| Compound | System | Method | Remark | Result |
|---|---|---|---|---|
| monoclinic (P21/c) HfO2 with Sc on 3.12% of the cation sites and V on 3.12% of the cation sites | stress-free, one quasi-random Hf30ScVO64 cell | r2SCAN+rVV10 | - | mean atomic charge of Sc from Bader analysis 2.13 e; mean atomic charge of Hf from Bader analysis 2.72 e; mean atomic charge of V from Bader analysis 2.34 e; mean atomic charge of O from Bader analysis -1.35 e |
| tetragonal HfO₂:Sc,P (P42/nmc, 6.25% Sc and 6.25% P relative to all cations) | zero external stress, random alloy modelled by one Hf₂₈Sc₂P₂O₆₄ SQS | r2SCAN+rVV10 | the tetragonal cell is distorted, and is tetragonal only on average | mean atomic charge of Sc from Bader analysis 2.14 e; mean atomic charge of Hf from Bader analysis 2.74 e; mean atomic charge of P from Bader analysis 3.87 e; mean atomic charge of O from Bader analysis -1.39 e |